[MACE-MPA-0 (machine-learned potential)] L21 FeCo2Ge, arsenic on the iron site (As_Fe), 1/8 substitution: substitution energy = 1.01 eV
[PET-OMat-S (machine-learned potential)] rhombohedral Ta2VFe3 (R-3m, No. 166), tungsten on the vanadium site (W_V), 1/4 substitution: substitution energy = 0.70 eV
[r²SCAN+D4] Cd6S5Se (P2/m), Te substituting for Se, 1 in 4: substitution energy = 0.93 eV
[SevenNet-0 (machine-learned potential)] tetragonal Ta6CrRu (I4/mmm, No. 139), manganese on the ruthenium site (Mn_Ru), 1/4 substitution: substitution energy = 0.55 eV
[HSE06] famatinite-type Cu3SbSe4, silver on the copper site (Ag_Cu) (site 1 of 2), 1/12 substitution (remark: doubtful: it includes the strain energy of another functional's geometry): substitution energy = 0.26 eV
[r²SCAN+D3(BJ)] monoclinic Pt5PdSe12 (C2/m, No. 12), arsenic on the selenium site (As_Se) (site 4 of 4), 1/24 substitution: substitution energy = 0.47 eV
[r2SCAN] cubic Ag3AsSe4 (P-43m, No. 215), silicon on the arsenic site (Si_As), 1/4 substitution: substitution energy = -1.40 eV
[r²SCAN+rVV10] monoclinic Sn2Ge6Se7Te (Cm, No. 8), indium on the germanium site (In_Ge) (site 1 of 5), 1/12 substitution: substitution energy = -0.34 eV
[r²SCAN+rVV10] BaZrGeO5 (C2/c), Bi substituting for Ge, 1 in 4: substitution energy = 3.78 eV
[PBEsol] CrN (I4/mmm), Pb substituting for Cr, 1 in 16: substitution energy = 6.45 eV
[r²SCAN+rVV10] orthorhombic LaNi2Al5 (Immm, No. 71), manganese on the nickel site (Mn_Ni), 1/8 substitution (remark: doubtful: it includes the strain energy of another functional's geometry): substitution energy = 1.62 eV
[SevenNet-0 (machine-learned potential)] monoclinic Na2LaBiTe4 (P2/m, No. 10), zirconium on the lanthanum site (Zr_La), 1/4 substitution: substitution energy = 1.78 eV
[PET-OMat-S (machine-learned potential)] orthorhombic Mo4C3Si (Pmm2, No. 25), indium on the silicon site (In_Si), 1/4 substitution: substitution energy = 4.35 eV
[MACE-MPA-0 (machine-learned potential)] tetragonal Ti5Pt3 (P-4m2, No. 115), gold on the platinum site (Au_Pt) (12-fold site), 1/12 substitution: substitution energy = 1.18 eV
[HSE06] hexagonal Sr2PdCuAs2 (P-6m2, No. 187), lanthanum on the strontium site (La_Sr), 1/8 substitution (remark: doubtful): substitution energy = -1.11 eV
[HSE06] orthorhombic Ni6AuIn3Sn2 (Pmm2, No. 25), silicon on the tin site (Si_Sn) (site 1 of 2), 1/4 substitution: substitution energy = 0.16 eV
[PET-OMat-S+D3(BJ) (machine-learned potential)] Hf5S4Se6 (P-1), As substituting for S (site 2 of 2), 1 in 8: substitution energy = 2.65 eV
[SOGGA] tetragonal Ga5Al2PAs6 (I-4m2, No. 119), antimony on the arsenic site (Sb_As) (site 2 of 3), 1/12 substitution (remark: doubtful: it includes the strain energy of another functional's geometry): substitution energy = 0.61 eV
[HSE06] fluorite-type PtAl2, bismuth on the platinum site (Bi_Pt), 1/16 substitution: substitution energy = 3.14 eV
[MACE-MPA-0 (machine-learned potential)] rhombohedral NaRuBi2O6 (R3, No. 146), nitrogen on the oxygen site (N_O) (3-fold site), 1/18 substitution: substitution energy = 3.70 eV
[HSE06] L12 Pt3Ag, strontium on the silver site (Sr_Ag), 1/8 substitution: substitution energy = -0.92 eV
[PET-OMat-S (machine-learned potential)] tetragonal Pd5AuCu2 (I4/mmm, No. 139), platinum on the copper site (Pt_Cu), 1/8 substitution: substitution energy = 0.17 eV
[PBEsol] Ca2PtPdSn4 (Amm2), Au substituting for Pd, 1 in 4: substitution energy = 0.72 eV
[PBEsol] rhombohedral Cu3VS3Se (R3m, No. 160), antimony on the sulfur site (Sb_S), 1/12 substitution: substitution energy = 2.30 eV